{"compound": "amorphous InGaZnO4 (cooled at 270 K/ps)", "system": "O atom (bonded to 1 In, 2 Ga and 1 Zn; 3.79 Å from the defect) at an O vacancy (charge +2; the missing O was bonded to 2 In and 1 Ga; nearest metals Ga at 2.1 Å, In at 2.4 Å, In at 2.8 Å, Ga at 3.5 Å and In at 3.8 Å)", "method": "r2SCAN", "remark": "such values missed their lab check; a learned potential made the glass; includes a lasting rearrangement of the glass", "¹⁷O C_Q [MHz]": -2.49, "electric-field-gradient (EFG) asymmetry η": 0.54}
{"compound": "amorphous SiO2 with 4.1 OH per nm²", "system": "reaction O-H* + MoO2Cl2 → O-MoO2Cl* + HCl at a full inhibitor layer of pyridine (bound by pyridine → pyridine*; 2.1 per nm²), less one molecule per cell,, 1.45 nm² cell, gas at 10 Pa", "method": "transition-state theory on rev-vdW-DF2//r2SCAN+rVV10", "remark": "not checked against measurements; one patch of a glass that a learned potential made; the slab has a lower form; with estimated vibrations", "log10(net TOF / s⁻¹) at 250 °C, without competing reactions": -0.8, "log10(net TOF / s⁻¹) at 400 °C, without competing reactions": -0.7, "log10(net TOF / s⁻¹) at 550 °C, without competing reactions": -0.6}